formula & case & method & remark & result \\
\hline
non-crystalline SiO2 with 4.1 surface OH groups per square nanometer & reaction OH* + BuSH → SBu* + H2O (BuSH = butanethiol), 1.45 nm² cell, gas at 10 Pa & transition-state theory on HSE06-D3(BJ)//r2SCAN+rVV10 & r2SCAN+rVV10 missed its lab check on sticking probabilities; one patch of a glass that a learned potential made; the slab has a lower form & Arrhenius activation energy of the reaction from the adsorbed state (250 °C) 1.56 eV; log10 of the rate constant of the reaction from the adsorbed state in s⁻¹ (250 °C) -3.1; log10 of the reverse rate constant in s⁻¹ (250 °C) 9.5; log10 of the reaction probability per collision (250 °C) -11.7 \\
clean W(110) surface & reaction SiMe2(NMe2)2 → SiMe2(NMe2)* + NMe2* (SiMe2(NMe2)2 = bis(dimethylamino)dimethylsilane), 1.13 nm² cell, gas at 10 Pa & transition-state theory on r2SCAN+rVV10 & this method missed its lab check on sticking probabilities; crowded by its periodic images & Arrhenius activation energy of the reaction from the adsorbed state (250 °C) 0.08 eV; log10 of the prefactor of the reaction from the adsorbed state in s⁻¹ (250 °C) 12.2; log10 of the rate constant of the reaction from the adsorbed state in s⁻¹ (250 °C) 11.5; log10 of the reverse rate constant in s⁻¹ (250 °C) -2.7; log10 of the reaction probability per collision (250 °C) 0.0 \\
bare Co(0001) & reaction MoCl5 → MoCl4* + Cl* at a full inhibitor layer of (dimethylamino)trimethylsilane (bound by SiMe3(NMe2) → SiC5H14N* + ½ H2; 2.0 per nm²), 1.47 nm² cell, gas at 10 Pa & transition-state theory on optB88-vdW//r2SCAN+rVV10 & not checked against measurements; an unconfirmed saddle; the inhibitors move aside, over an unknown barrier; with estimated vibrations & Arrhenius activation energy of the reaction from the adsorbed state (400 °C) 0.31 eV; log10 of the rate constant of the reaction from the adsorbed state in s⁻¹ (400 °C) 10.9; log10 of the reverse rate constant in s⁻¹ (400 °C) 12.6; log10 of the forward rate per site in s⁻¹, ignoring the reverse reaction (400 °C) 4.1 \\
non-crystalline HfO2 with 6.7 surface OH groups per square nanometer & reaction O-H* + HfCp(NMe2)3 → O-Hf(C5H5)(NMe2)2* + HNMe2 (HfCp(NMe2)3 = (cyclopentadienyl)tris(dimethylamido)hafnium) at a full inhibitor layer of hexafluoroacetylacetone (enol) (bound by Hhfac + OH* → C5HO2F6* + H2O; 2.5 per nm²), less one molecule per cell,, 1.19 nm² cell, gas at 10 Pa & transition-state theory on optB88-vdW//r2SCAN+rVV10 & not checked against measurements; from a constrained structure, not a true saddle; one patch of a glass that a learned potential made; the reference layer relaxed to a lower form; with estimated vibrations & Arrhenius activation energy of the reaction from the adsorbed state (250 °C) 0.97 eV; log10 of the rate constant of the reaction from the adsorbed state in s⁻¹ (250 °C) -1.2; log10 of the reverse rate constant in s⁻¹ (250 °C) 4.5; log10 of the reaction probability per collision (250 °C) -8.7 \\
non-crystalline TiO2 with 4.1 surface OH groups per square nanometer & reaction O-H* + Ru(tmm)(CO)3 → O-Ru(CO)3(tmm·H)* (Ru(tmm)(CO)3 = tricarbonyl(trimethylenemethane)ruthenium) at a full inhibitor layer of acetylacetone (enol) (bound by Hacac + OH* → C5H7O2* + H2O; 2.0 per nm²), 1.46 nm² cell, gas at 10 Pa & transition-state theory on rev-vdW-DF2//r2SCAN+rVV10 & not checked against measurements; from a constrained structure, not a true saddle; one patch of a glass that a learned potential made; with estimated vibrations & Arrhenius activation energy of the reaction from the adsorbed state (250 °C) 1.45 eV; log10 of the rate constant of the reaction from the adsorbed state in s⁻¹ (250 °C) -1.2; log10 of the reverse rate constant in s⁻¹ (250 °C) 5.4; log10 of the forward rate per site in s⁻¹, ignoring the reverse reaction (250 °C) -9.0 \\
amorphous Si3N4 with surface densities of 4.3 NH2 and 4.3 NH per nm² & reaction N-H* + SiH3Cl → N-SiH3* + HCl, 1.16 nm² cell, gas at 10 Pa & transition-state theory on ωB97M-V//r2SCAN+rVV10 & r2SCAN+rVV10 missed its lab check on sticking probabilities; its edge-sharing tetrahedra may be unusually reactive; one patch of a glass that a learned potential made; the slab has a lower form & Arrhenius activation energy of the reaction from the adsorbed state (250 °C) 0.69 eV; log10 of the rate constant of the reaction from the adsorbed state in s⁻¹ (250 °C) 6.3; log10 of the reaction probability per collision (250 °C) -3.5 \\
clean Mo(110) surface & reaction [C6H5N]H* + ZnEt2 → [C6H5N]ZnEt* + C2H6 (ZnEt2 = diethylzinc) at a full inhibitor layer of aniline (bound by aniline → C6H6N* + ½ H2; 2.6 per nm²), 1.54 nm² cell, gas at 10 Pa & transition-state theory on rev-vdW-DF2//r2SCAN+rVV10 & not checked against measurements; its electronic state is in doubt; with estimated vibrations & Arrhenius activation energy of the reaction from the adsorbed state (250 °C) 1.36 eV; log10 of the rate constant of the reaction from the adsorbed state in s⁻¹ (250 °C) 0.1; log10 of the reverse rate constant in s⁻¹ (250 °C) -6.5; Arrhenius activation energy of desorption of the gaseous product (250 °C) 0.27 eV; log10 of the rate constant of desorption of the gaseous product in s⁻¹ (250 °C) 10.9 \\
amorphous Ta2O5 with 4.7 OH per nm² & reaction O-H* + HfCp(OMe)3 → O-Hf(C5H5)(OMe)2* + MeOH (HfCp(OMe)3 = (cyclopentadienyl)trimethoxohafnium), 1.27 nm² cell, gas at 10 Pa & transition-state theory on optB88-vdW//r2SCAN+rVV10 & r2SCAN+rVV10 missed its lab check on sticking probabilities; includes a rearrangement of the surface; one patch of a glass that a learned potential made; the slab has a lower form; with estimated vibrations & Arrhenius activation energy of the reaction from the adsorbed state (250 °C) 0.39 eV; log10 of the rate constant of the reaction from the adsorbed state in s⁻¹ (250 °C) 10.4 \\